Computed values

formula & space group & system & functional & remark & surface energy [J/m2] \\
\hline
Pb2SnSTe2 & P3m1, #156 & (11-20) surface, film 11.0 angstroms in thickness & DFT (r2SCAN) & - & 0.30 \\
Mg2CdHgSe4 & P3m1, #156 & (11-20) surface, film 8.6 angstroms in thickness & hybrid DFT (HSE06) & - & 0.31 \\
LuAu4 & I4/m, #87 & (110) surface, film 14.1 angstroms in thickness & WC & doubtful: it includes the strain energy of another functional's geometry & 1.37 \\
CrSbS3 & Pnma, #62 & (001) surface, film 12.5 angstroms in thickness & mBEEF & doubtful: it includes the strain energy of another functional's geometry & 0.08 \\
Ag2ZrCl6 & R-3, #148 & (11-20) surface, film 9.9 angstroms in thickness & DFT (r2SCAN) & doubtful: it includes the strain energy of another functional's geometry & 0.27 \\
K2PtCl6-type Rb2HfCl6 & - & (111) surface, film 11.7 angstroms in thickness & r²SCAN+rVV10 & - & 0.15 \\
MgAuAg3 & Cmcm, #63 & (110) surface, film 7.9 angstroms in thickness & MACE-MPA-0 (machine-learned potential) & - & 0.91 \\
ZrRuIrAl & F-43m, #216 & (110) surface, film 8.8 angstroms in thickness & vdW-DF3-opt1 & doubtful: it includes the strain energy of another functional's geometry & 2.44 \\
Mg2CdZnO4 & P3m1, #156 & (11-20) surface, film 5.0 angstroms in thickness & DFT (PBEsol) & - & 1.11 \\
KCuS & Pnma & (001) surface, 9.3 Å film & PBEsol+D3 & doubtful: it includes the strain energy of another functional's geometry & 0.52 \\
CsBiN & C2/m, #12 & (010) surface, film 8.1 angstroms in thickness & r²SCAN+SOC & doubtful: the cell, or its vacuum, may be too small for this result & 0.18 \\
Mg6Sn5Bi & Immm, #71 & (001) surface, film 21.7 angstroms in thickness & DFT (r2SCAN) & - & 0.51 \\
NiCu3 & I4/mmm, #139 & (100) surface, film 3.6 angstroms in thickness & HISS & doubtful: it includes the strain energy of another functional's geometry & 1.66 \\
NbVRu2 & P4/mmm, #123 & (110) surface, film 8.2 angstroms in thickness & hybrid DFT (HSE06) & doubtful: it includes the strain energy of another functional's geometry & 2.96 \\
Cu5Zn2Al & I4/mmm, #139 & (100) surface, film 9.3 angstroms in thickness & DFT-LDA & doubtful: it includes the strain energy of another functional's geometry & 1.78 \\
Hf2CrB6 & P6/mmm & (10-10) surface, 4.6 Å film & hybrid DFT (HSE06) & doubtful: it includes the strain energy of another functional's geometry & 3.28 \\
Zr6N2O & Pnnm, #58 & (001) surface, film 9.7 angstroms in thickness & vdW-DF2 & doubtful: it includes the strain energy of another functional's geometry & 1.89 \\
CsCl-type LaAg & - & (110) surface, film 10.6 angstroms in thickness & r²SCAN+SOC & - & 0.80 \\
ordered Hf0.5Zr2.5Ru2 & P4/mmm, #123 & (110) surface, film 9.1 angstroms in thickness & MACE-MPA-0 (machine-learned potential) & - & 1.75 \\
MgPt5Al2 & I4/mmm, #139 & (100) surface, film 6.0 angstroms in thickness & DFT (r2SCAN) & - & 1.78 \\
Au3Zn & P-6m2, #187 & (11-20) surface, film 5.8 angstroms in thickness & DFT (r2SCAN) & - & 0.92 \\
Zr3C2O & C2/m, #12 & (010) surface, film 14.7 angstroms in thickness & AM05 & doubtful: it includes the strain energy of another functional's geometry & 2.42 \\
ZrTa2C & Cmmm, #65 & (100) surface, film 9.6 angstroms in thickness & DFT (PBEsol) & - & 2.39 \\
PtGeSb & P2_1/c, #14 & (001) surface, film 11.7 angstroms in thickness & DFT (r2SCAN) & doubtful: it includes the strain energy of another functional's geometry & 0.95 \\
CaZnP & C2/m, #12 & (110) surface, film 11.2 angstroms in thickness & PBEsol+U & doubtful: it includes the strain energy of another functional's geometry & 1.13 \\
NiCu5 & Amm2 & (010) surface, 7.5 Å film & r²SCAN+rVV10 & doubtful: it includes the strain energy of another functional's geometry & 2.25 \\
TaWMo2P4 & P3m1, #156 & (11-20) surface, film 4.8 angstroms in thickness & vdW-DF3-opt1 & doubtful: it includes the strain energy of another functional's geometry & 2.49 \\
ScCuSnSe2Te & Cmcm, #63 & (010) surface, film 13.4 angstroms in thickness & r²SCAN+SOC & doubtful: it includes the strain energy of another functional's geometry & 0.14 \\
TiNb & P4/mmm, #123 & (110) surface, film 7.2 angstroms in thickness & DFT (PBEsol) & - & 2.19 \\
CaPtAl4 & Cmcm, #63 & (110) surface, film 8.1 angstroms in thickness & r²SCAN+SOC & - & 1.31 \\
Ag2CuAl2 & Imm2, #44 & (010) surface, film 7.5 angstroms in thickness & DFT (PBEsol) & - & 1.35 \\
CuSnBiTe3 & P2_1/m, #11 & (110) surface, film 7.7 angstroms in thickness & DFT (r2SCAN) & doubtful: it includes the strain energy of another functional's geometry & 0.20 \\